DFT results

PBEsol gives O diffusing along the (10-12)[1-210] STGB of hcp Ru (remark: the same calculation in r2SCAN missed its lab check) an E_segr vs the solute in its ground-state site in bulk Ru (<0 = bound) of -1.33 eV.